Simulation summary

HfNi4P2(001) in P42/mnm, t_film = 3.5 Å | PBEsol+DMFT | largest screened d-shell local moment in the paramagnetic phase 0.131 μ_B | largest instantaneous d-shell moment m_inst 0.997 μ_B | quasi-particle mass in units of the bare band mass 1.500
MnIr3(111) in Pm-3m, t_film = 4.4 Å | PBEsol+DMFT | largest screened d-shell local moment in the paramagnetic phase 3.703 μ_B | largest instantaneous d-shell moment m_inst 3.844 μ_B
Li4RuH6 in R-3c, neutral H vacancy, 44-atom cell | PBEsol+DMFT | largest screened d-shell local moment in the paramagnetic phase 0.378 μ_B | largest instantaneous d-shell moment m_inst 1.200 μ_B
W2MnB2 in P4/mbm, Re_Mn defect, site fraction 1/6 | PBEsol+DMFT (remark: not the ground state) | largest screened d-shell local moment in the paramagnetic phase 1.931 μ_B | largest instantaneous d-shell moment m_inst 2.536 μ_B
Nb2GaC MAX phase in P63/mmc, Fe_Ga defect, dopant: Fe, 25% | PBEsol+DMFT | largest screened d-shell local moment in the paramagnetic phase 0.888 μ_B | largest instantaneous d-shell moment m_inst 1.991 μ_B
Ti5Ru4Ga in P4/mmm | PBEsol+DMFT | largest screened d-shell local moment in the paramagnetic phase 0.134 μ_B | largest instantaneous d-shell moment m_inst 1.609 μ_B
Mn3O4 in I41/a | PBEsol+DMFT | largest screened d-shell local moment in the paramagnetic phase 4.809 μ_B | largest instantaneous d-shell moment m_inst 4.829 μ_B
NiB in Pnma | PBEsol+DMFT | largest screened d-shell local moment in the paramagnetic phase 0.050 μ_B | largest instantaneous d-shell moment m_inst 1.055 μ_B | quasi-particle mass in units of the bare band mass 1.187
MnGaGe in P4/nmm | PBEsol+DMFT | largest screened d-shell local moment in the paramagnetic phase 2.472 μ_B | largest instantaneous d-shell moment m_inst 2.943 μ_B
Zr2Ta4C5Si in Pm, Nb_Ta defect (6-fold site), site fraction 1/8 | PBEsol+DMFT | largest screened d-shell local moment in the paramagnetic phase 0.000 μ_B | largest instantaneous d-shell moment m_inst 1.665 μ_B
epsilon-TiO | PBEsol+DMFT | largest screened d-shell local moment in the paramagnetic phase 0.069 μ_B | largest instantaneous d-shell moment m_inst 1.477 μ_B
V4N2PAs in P-6m2 | PBEsol+DMFT | largest screened d-shell local moment in the paramagnetic phase 0.303 μ_B | largest instantaneous d-shell moment m_inst 1.839 μ_B | quasi-particle mass in units of the bare band mass 1.354
ScMnFeB2 in I-4m2 | PBEsol+DMFT | largest screened d-shell local moment in the paramagnetic phase 1.188 μ_B | largest instantaneous d-shell moment m_inst 2.223 μ_B
Fe5Al8 in I-43m | PBEsol+DMFT | largest screened d-shell local moment in the paramagnetic phase 1.265 μ_B | largest instantaneous d-shell moment m_inst 2.028 μ_B
Co2Si in Pnma, Zn_Co defect (site 2 of 2), site fraction 1/16 | PBEsol+DMFT | largest screened d-shell local moment in the paramagnetic phase 0.343 μ_B | largest instantaneous d-shell moment m_inst 1.417 μ_B
CrGaSe3 in P-1 | PBEsol+DMFT | largest screened d-shell local moment in the paramagnetic phase 3.241 μ_B | largest instantaneous d-shell moment m_inst 3.440 μ_B